Computed values

Al₂O₃ on (0001) 4H-SiC, Al atom (bonded to 3 O at 1.81 to 1.90 Å, 1 C at 2.01 Å and 1 F at 2.15 Å; bonded to the added F; 1.0 Å into the amorphous Al2O3 from the interface at the C face (000-1) of 4H-SiC) at a C dangling bond (backed by three Si) with added F (charge 0; 0.4 Å into the 4H-SiC from the interface at the C face (000-1) of 4H-SiC) in a stack by PBEsol ΔSCF on HSE06 geometries (remark: atoms' shifts narrowly missed their lab check; one small model of the interface; includes a wider rearrangement of the stack; the frozen core made Al's shifts 12% off in test molecules) => Al 2p core-level shift relative to the same atom in the defect-free structure 0.28 eV, Al 2p binding-energy shift excluding final-state screening, vs. the same atom with no defect 0.26 eV, contribution of final-state screening to the aluminum 2p XPS shift compared with the same atom without the defect 0.02 eV
AlAs, Hᵢ–V_As, charge +2, atom: Al with 3 As at 2.39 to 2.40 Å, 2.9 Å from the defect by HSE06 ΔSCF on r²SCAN geometries (remark: such values missed their lab check, which had only other elements; one k-point can split like atoms by about 0.3 eV) => Al 2p XPS chemical shift relative to the defect-free host 1.29 eV
bilayer of a-Al₂O₃ on top of a-SiO₂, Al atom (bonded to 5 O at 1.81 to 2.01 Å; 4.0 Å from the defect's centre; at the interface) at an O vacancy with added 2 H (charge +4; 1.4 Å into the amorphous Al2O3 from the interface) in a stack by r²SCAN ΔSCF on HSE06 geometries (remark: atoms' shifts narrowly missed their lab check; one small model of the interface; includes a wider rearrangement of the stack; an unsure alignment; the passivant doesn't stay bonded at the defect; the frozen core made Al's shifts 12% off in test molecules) => Al 2p core-level shift relative to the same atom in the defect-free structure 3.19 eV
alpha-quartz GeO2 (P3121), Al on Ge's site next to P on Ge's site, charge 0, atom: Al with 4 O at 1.72 to 1.81 Å, part of the defect by PBEsol ΔSCF on r²SCAN geometries (remark: such values missed their lab check, which had only other elements) => ΔEB(Al 2p) relative to Al_Ge (q = -1) 1.06 eV
hafnon (HfSiO₄), Si_Hf–Al_Si, charge -1, atom: Al with 4 O at 1.74 to 1.78 Å, part of the defect by PBEsol ΔSCF on r²SCAN geometries (remark: such values missed their lab check, which had only other elements) => ΔEB(Al 2p) relative to Al_Si (q = -1) 0.65 eV
ZnSe, Hᵢ–Al_Zn, charge 0, atom: Al with 1 H at 1.62 Å and 4 Se at 2.44 to 2.79 Å, part of the defect by HSE06 ΔSCF on r²SCAN geometries (remark: such values missed their lab check, which had only other elements) => ΔEB(Al 2p) relative to Al_Zn (q = +1) -1.07 eV